First-principles data

* MgTa2O6 (space group P321): r2SCAN (remark: signs depend on the cell's orientation) second-harmonic generation coefficient d11 -0.41 pm/V